When substitutional Al paired with substitutional As (Al<sub>Ge</sub>–As<sub>Ge</sub>) in Ge (at the measured lattice, charge 0, C3v symmetry, local vibrational mode: the 2nd highest of 2, mainly a stretch of As-Al) is calculated with r2SCAN, the KE(defect Al)/KE(mode) is 0.73, the fraction of the mode's kinetic energy on one As atom 2.48 Å from the defect Al atom is 0.14, the kinetic energy fraction of the mode localised on the largest contributor of the 3 Ge neighbours at 2.44 Å from the defect Al is 0.03, the mode KE fraction on one Ge at 2.44 Å from defect Al (2nd highest of 3 values) is 0.03, the fraction of the mode's kinetic energy on a Ge atom 2.44 Å from the defect's Al atom (3rd largest fraction among 3 such atoms) is 0.03 and the tilt of the defect Al atom's oscillation direction away from ⟨111⟩ is 0 deg.
We ran r2SCAN on a native N interstitial paired with a native N interstitial (N<sub>i</sub>–N<sub>i</sub>) in GaN (charge 0, C1 symmetry, local vibrational mode: the 4th highest of 7 found about its light atoms, in a phonon gap) and found that its kinetic energy fraction of the mode localized on a N atom near the defect is 0.49, its mode kinetic energy fraction on the second of the defect's two N atoms is 0.20, its proportion of the vibrational mode's kinetic energy carried by one atom of the defect's nitrogen pair is 0.12 and its mode KE fraction on one Ga (1.95 Å from defect N) is 0.03.
When Ga on Al's site next to N on O's site in alpha-Al2O3 (R-3c) (charge -1, C1 symmetry, local vibrational mode: the only one) is calculated with r2SCAN, the KE(defect N)/KE(mode) is 0.78, the fraction of the mode's kinetic energy on one Al atom 1.82 Å from the defect N atom is 0.06, the mode KE fraction on one Ga (1.83 Å from defect N) is 0.02 and the polar angle θ of the displacement relative to c (defect N) is 49 deg.
We ran r2SCAN on N substituting for C paired with a H interstitial (N<sub>C</sub>–H<sub>i</sub>) in 3C-SiC (3C polytype, charge 0, C2v symmetry, local vibrational mode: the 4th highest of 4, in a phonon gap) and found that its KE(defect N)/KE(mode) is 0.67, its fraction of the mode's kinetic energy on a Si atom 1.85 Å from the defect's N atom (larger fraction of 2 such atoms) is 0.08, its squared amplitude of the normalised mass-weighted eigenvector on a Si atom 1.85 Å from the defect N, smaller of 2 such values is 0.08 and its tilt of the defect N atom's oscillation direction away from ⟨110⟩ is 0 deg.
We ran r2SCAN on C substituting for As paired with O substituting for As (C<sub>As</sub>–O<sub>As</sub>) in AlAs (charge 0, Cs symmetry, local vibrational mode: the 7th highest of 12 found about its light atoms, in a phonon gap) (remark: further local modes may be missing) and found that its KE(defect O)/KE(mode) is 0.44, its fraction of the mode's kinetic energy on one Al atom 1.93 Å from the defect O atom is 0.05, its mode kinetic energy fraction on Al at 1.94 Å from the defect O atom (higher value of 2 such neighbors) is 0.05, its fractional contribution to the mode's kinetic energy from the smaller contributor of 2 aluminum atoms 1.94 Å from the defect's oxygen is 0.05, its fraction of the mode's kinetic energy on one Al atom 1.95 Å from the defect C atom is 0.04 and its mode kinetic energy fraction on Al at 2.04 Å from the defect C atom (higher value of 2 such neighbors) is 0.02.
We ran r2SCAN on Al substituting for Hf paired with Si substituting for Hf (Al<sub>Hf</sub>–Si<sub>Hf</sub>) in HfO<sub>2</sub> (Pca2<sub>1</sub>, no. 29) (charge -1, C1 symmetry, local vibrational mode: the 2nd highest of 3, mainly a stretch of O-Si) and found that its fraction of the mode's kinetic energy on one O atom 1.66 Å from the defect Si atom is 0.56, its fraction of the mode's kinetic energy on one O atom 1.64 Å from the defect Si atom is 0.19, its KE(defect Si)/KE(mode) is 0.16 and its fraction of the mode's kinetic energy on one O atom 1.68 Å from the defect Si atom is 0.03.
We ran r2SCAN on Be substituting for In paired with a P antisite on the In site (Be<sub>In</sub>–P<sub>In</sub>) in InP (charge -1, Cs symmetry, local vibrational mode: the 3rd highest of 13 found about its light atoms) (remark: further local modes may be missing; the cell may be too small) and found that its KE(defect Be)/KE(mode) is 0.82, its fraction of the mode's kinetic energy on a P atom 2.26 Å from the defect's Be atom (larger fraction of 2 such atoms) is 0.08, its squared amplitude of the normalised mass-weighted eigenvector on a P atom 2.26 Å from the defect Be, smaller of 2 such values is 0.08 and its tilt of the defect Be atom's oscillation direction away from ⟨110⟩ is 1 deg.
When C substituting for As paired with a H interstitial (C<sub>As</sub>–H<sub>i</sub>) in cubic BAs (F-43m, no. 216) (charge -1, C3v symmetry, local vibrational mode: the 7th highest of 7 found about its light atoms, 2-fold degenerate, in a phonon gap) is calculated with r2SCAN (remark: further local modes may be missing), the KE(defect C)/KE(mode) is 0.31, the kinetic energy fraction of the mode localised on the largest contributor of the 3 B neighbours at 1.64 Å from the defect C is 0.18, the mode KE fraction on one B at 1.64 Å from defect C (2nd highest of 3 values) is 0.18 and the fraction of the mode's kinetic energy on a B atom 1.64 Å from the defect's C atom (3rd largest fraction among 3 such atoms) is 0.18.
When Hf substituting for In paired with N substituting for O (Hf<sub>In</sub>–N<sub>O</sub>) in bixbyite In<sub>2</sub>O<sub>3</sub> (charge 0, C1 symmetry, local vibrational mode: the only one) is calculated with r2SCAN, the KE(defect N)/KE(mode) is 0.71, the fraction of the mode's kinetic energy on a nearby O atom (larger contribution of 2 such atoms) is 0.07, the squared amplitude of the normalized mass-weighted eigenvector on a nearby O atom (smaller value of 2 such atoms) is 0.06 and the tilt of the defect N atom's oscillation direction away from ⟨110⟩ is 8 deg.
We ran r2SCAN on Ca substituting for Y paired with Si substituting for Y (Ca<sub>Y</sub>–Si<sub>Y</sub>) in bixbyite Y<sub>2</sub>O<sub>3</sub> (charge +1, C1 symmetry, local vibrational mode: the 4th highest of 4, mainly a stretch of O-Si) and found that its mode kinetic energy fraction on O at 1.69 Å from the defect Si atom (higher value of 2 such neighbors) is 0.45, its fraction of the mode's kinetic energy on one O atom 1.67 Å from the defect Si atom is 0.21, its fraction of the mode's kinetic energy on one O atom 1.68 Å from the defect Si atom is 0.11, its fractional contribution to the mode's kinetic energy from the smaller contributor of 2 oxygen atoms 1.69 Å from the defect's silicon is 0.10 and its KE(defect Si)/KE(mode) is 0.10.
When Si substituting for Hf paired with a missing Hf atom (Si<sub>Hf</sub>–V<sub>Hf</sub>) in HfZrO<sub>4</sub> (Pc, no. 7) (polar orthorhombic phase, Hf and Zr in alternate (001) planes, charge -4, C1 symmetry, local vibrational mode: the highest of 3, mainly a stretch of O-Si) is calculated with r2SCAN, the fraction of the mode's kinetic energy on one O atom 1.58 Å from the defect Si atom is 0.58 and the KE(defect Si)/KE(mode) is 0.39.
When Al substituting for Zn paired with Sn substituting for Zn (Al<sub>Zn</sub>–Sn<sub>Zn</sub>) in ZnO (charge +1, Cs symmetry, local vibrational mode: the 7th highest of 7, in a phonon gap) is calculated with r2SCAN (remark: the structure may be metastable in r2SCAN), the KE(defect Al)/KE(mode) is 0.26, the fraction of the mode's kinetic energy on one O atom 1.79 Å from the defect Al atom is 0.18, the fraction of the mode's kinetic energy on one O atom 1.76 Å from the defect Al atom is 0.09, the kinetic energy fraction of the mode localized on a Zn atom near the defect is 0.06, the mode kinetic energy fraction on O at 1.78 Å from the defect Al atom (higher value of 2 such neighbors) is 0.05 and the fractional contribution to the mode's kinetic energy from the smaller contributor of 2 oxygen atoms 1.78 Å from the defect's aluminum is 0.04.
When Hf on Ge's site next to Si on Ge's site in α-quartz GeO2 (P3121) (charge 0, C1 symmetry, local vibrational mode: the 2nd highest of 9, mainly a stretch of O-Si) is calculated with r2SCAN (remark: may lie within the host's longitudinal optical band), the fraction of the mode's kinetic energy on one O atom 1.61 Å from the defect Si atom is 0.41, the fraction of the mode's kinetic energy on one O atom 1.62 Å from the defect Si atom is 0.30 and the KE(defect Si)/KE(mode) is 0.14.
When N substituting for S paired with a missing S atom (N<sub>S</sub>–V<sub>S</sub>) in molybdenite (MoS<sub>2</sub>) (P6<sub>3</sub>/mmc, no. 194) (2H polytype, at the measured lattice, charge 0, Cs but nearly C3v symmetry, local vibrational mode: the highest of 3) is calculated with r2SCAN, the KE(defect N)/KE(mode) is 0.93, the fraction of the mode's kinetic energy on a Mo atom 1.93 Å from the defect's N atom (larger fraction of 2 such atoms) is 0.04, the squared amplitude of the normalised mass-weighted eigenvector on a Mo atom 1.93 Å from the defect N, smaller of 2 such values is 0.03 and the polar angle θ of the displacement relative to c (defect N) is 90 deg.
When Be on Ga's site next to S on As's site in zinc-blende GaAs (F-43m) (charge 0, C3v symmetry, local vibrational mode: the 2nd highest of 2) is calculated with r2SCAN, the KE(defect Be)/KE(mode) is 0.87, the fractional contribution to the mode's kinetic energy from the largest contributor of 3 arsenic atoms 2.30 Å from the defect's beryllium is 0.03, the KE(As)/KE(mode) for As at 2.30 Å from defect Be (2nd highest ratio of 3 such atoms) is 0.03, the kinetic energy distribution (KED) fraction for the 3rd most contributing of 3 As atoms located 2.30 Å from the defect Be is 0.03 and the tilt of the defect Be atom's oscillation direction away from ⟨111⟩ is 0 deg.
When N substituting for Se paired with P substituting for Se (N<sub>Se</sub>–P<sub>Se</sub>) in 2H-WSe<sub>2</sub> (2H polytype, at the measured lattice, charge 0, C1 symmetry, local vibrational mode: the 4th highest of 7) is calculated with r2SCAN, the KE(defect P)/KE(mode) is 0.86, the mode KE fraction on one W (2.40 Å from defect P) is 0.09, the mode KE fraction on one W (2.41 Å from defect P) is 0.03 and the polar angle θ of the displacement relative to c (defect P) is 38 deg.
When Cl substituting for Te paired with a H interstitial (Cl<sub>Te</sub>–H<sub>i</sub>) in CdTe (charge 0, Cs symmetry, local vibrational mode: the highest of 4, an asymmetric Cd-H-Cd stretch) is calculated with r2SCAN, the KE(defect H)/KE(mode) is 1 and the tilt of the defect H atom's oscillation direction away from ⟨110⟩ is 2 deg.
We ran r2SCAN on Be substituting for Ga (Be<sub>Ga</sub>) in GaP (charge -1, Td symmetry, local vibrational mode: the 3rd highest of 3, mostly of atoms other than the defect's Be, 3-fold degenerate, in a phonon gap) and found that its kinetic energy fraction of the mode localised on the largest contributor of the 4 P neighbours at 2.22 Å from the defect Be is 0.12, its mode KE fraction on one P at 2.22 Å from defect Be (2nd highest of 4 values) is 0.11, its fraction of the mode's kinetic energy on a P atom 2.22 Å from the defect's Be atom (3rd largest fraction among 4 such atoms) is 0.11, its squared amplitude of the normalized mass-weighted eigenvector on a P atom 2.22 Å from the defect Be, 4th largest of 4 such values is 0.10, its KE(defect Be)/KE(mode) is 0.09 and its kinetic energy fraction of the mode localized on a Ga atom near the defect is 0.04.
We ran r2SCAN on B substituting for Al paired with a native N interstitial (B<sub>Al</sub>–N<sub>i</sub>) in AlN (charge +2, Cs symmetry, local vibrational mode: the 5th highest of 5, in a phonon gap) and found that its fraction of the mode's kinetic energy on an N atom 1.42 Å from the defect N (smaller fraction of 2 such atoms) is 0.02.
We ran r2SCAN on C substituting for As paired with Sn substituting for In (C<sub>As</sub>–Sn<sub>In</sub>) in CuAu-I ordered InGaAs<sub>2</sub> (In and Ga in alternate (001) planes (the real alloy is mostly random), charge 0, Cs symmetry, local vibrational mode: the highest of 3) and found that its KE(defect C)/KE(mode) is 0.95, its mode KE fraction on one Sn (2.23 Å from defect C) is 0.02 and its polar angle θ of the displacement relative to c (defect C) is 35 deg.
When Al substituting for Zn paired with Na substituting for Zn (Al<sub>Zn</sub>–Na<sub>Zn</sub>) in cubic ZnS (charge 0, Cs symmetry, local vibrational mode: the 5th highest of 5 found about its light atoms, mostly of atoms other than the defect's Al, in a phonon gap) is calculated with r2SCAN (remark: the defect has a further local mode, which wasn't calculated), the fraction of the mode's kinetic energy on one S atom 2.22 Å from the defect Al atom is 0.15, the mode kinetic energy fraction on S at 2.29 Å from the defect Al atom (higher value of 2 such neighbors) is 0.13, the mode kinetic energy fraction on the top contributor of 3 nearby S atoms is 0.12, the fractional contribution to the mode's kinetic energy from the smaller contributor of 2 sulfur atoms 2.29 Å from the defect's aluminum is 0.10, the fraction of the mode's kinetic energy on a nearby S atom (2nd largest contribution among 3 such atoms) is 0.10 and the modal KE fraction (nearby S, 3rd highest value of 3) is 0.09.
When C on O's site next to Nb on Zr's site in monoclinic ZrO2 (P21/c) (charge +3, at a 3-fold site of O, C1 symmetry, local vibrational mode: the only one) is calculated with r2SCAN, the KE(defect C)/KE(mode) is 0.76, the fraction of the mode's kinetic energy on one O atom 1.48 Å from the defect C atom is 0.11, the fraction of the mode's kinetic energy on one O atom 1.50 Å from the defect C atom is 0.07 and the mode KE fraction on one Nb (2.03 Å from defect C) is 0.02.
When O on F's site next to O on F's site in CaF2 (Fm-3m) (charge +1, D2h symmetry, local vibrational mode: the 2nd highest of 2) is calculated with r2SCAN (remark: may lie within the host's longitudinal optical band), the mode kinetic energy fraction on the second of the defect's two O atoms is 0.25, the proportion of the vibrational mode's kinetic energy carried by one atom of the defect's oxygen pair is 0.25, the fraction of the mode's kinetic energy on a Ca atom 2.31 Å from the defect's O atom (larger fraction of 2 such atoms) is 0.14, the squared amplitude of the normalised mass-weighted eigenvector on a Ca atom 2.31 Å from the defect O, smaller of 2 such values is 0.14 and the displacement angle θ relative to ⟨110⟩ (other O of the two in the defect) is 0 deg.
When P on Te's site next to interstitial H in ZnTe (F-43m) (charge 0, C3v symmetry, local vibrational mode: the highest of 7 found about its light atoms, mainly a stretch of P-H) is calculated with r2SCAN (remark: the defect has a further local mode, which wasn't calculated), the KE(defect H)/KE(mode) is 0.97, the KE(defect P)/KE(mode) is 0.03 and the tilt of the defect H atom's oscillation direction away from ⟨111⟩ is 0 deg.